With r2SCAN+rVV10, we obtain for AgIn3Sb2Te2 (001) (space group P-4m2) a surface energy of 0.29 J/m^2.
Calculations on the (11-23) surface of Fe3CoGa (space group R-3m) with r2SCAN+rVV10 yield a surface energy of 2.56 J/m^2.
With r2SCAN+rVV10, we obtain for Mg3ZnSe4 (120) (space group Pmn21) a surface energy of 0.56 J/m^2.
Calculations on Hf4Ru5In (11-23) (space group R-3m) with DFT-r2SCAN yield a surface energy of 2.57 J/m^2.
Calculations on Mg2Cu (101) (space group Fddd) with DFT-r2SCAN yield a surface energy of 1.00 J/m^2.
With DFT-r2SCAN, we obtain for BaCu2SnSe4 (031) (space group Ama2) (remark: may be polar) a surface energy of 0.42 J/m^2.
With DFT-r2SCAN, we obtain for Sr2IrSi (100) (space group Pnma) a surface energy of 0.48 J/m^2.
With DFT-r2SCAN, we obtain for the (131) surface of Pt2PdSi (space group Cmcm) a surface energy of 1.57 J/m^2.
With DFT-r2SCAN, we obtain for NaHgAsO4 (001) (space group Cmcm) a surface energy of 0.42 J/m^2.
With DFT-r2SCAN, we obtain for Hf2Ni3Si (11-22) (space group P63/mmc) (no spin) a surface energy of 2.21 J/m^2.
Calculations on FeCo3Al2 (0001) (space group P-3m1) with DFT-r2SCAN yield a surface energy of 2.53 J/m^2.
With DFT-r2SCAN, we obtain for CsCu3S2 (0001) (space group P-3m1) a surface energy of 0.25 J/m^2.
Calculations on the (110) surface of BaNi2P4 (space group Immm) (no spin) with DFT-r2SCAN yield a surface energy of 0.88 J/m^2.
Calculations on the (20-1) surface of AlB15As8P8 (space group C2) with DFT-r2SCAN (remark: may be polar) yield a surface energy of 1.79 J/m^2.
Calculations on CrP3O9 (001) (space group Cc) with r2SCAN+U+rVV10 (remark: may be polar) yield a surface energy of 1.31 J/m^2.
With DFT-r2SCAN, we obtain for HgTeO3 (10-1) (space group P-1) a surface energy of 0.23 J/m^2.
With DFT-PBEsol, we obtain for Zr3N2 (11-23) (space group R-3c) a surface energy of 2.12 J/m^2.
Calculations on Fe3Pt13 (013) (space group Amm2) with DFT-r2SCAN yield a surface energy of 1.78 J/m^2.
Calculations on NiCu4Al5 (100) (space group C2/m) (no spin) with DFT-r2SCAN yield a surface energy of 1.75 J/m^2.
With DFT-r2SCAN, we obtain for 2H-BaNiO3 (10-10) (no spin) a surface energy of 0.69 J/m^2.
With r2SCAN+rVV10, we obtain for the (111) surface of RbAg3Te2 (space group C2/m) a surface energy of 0.38 J/m^2.
With DFT-r2SCAN, we obtain for Au2TiAl (211) (space group Fm-3m) a surface energy of 1.32 J/m^2.
With DFT-r2SCAN, we obtain for Mn3Sn (100) (space group Pm-3m) a surface energy of 1.30 J/m^2.
Calculations on RbAlI3 (101) (space group P21/c) with r2SCAN+rVV10 yield a surface energy of 0.18 J/m^2.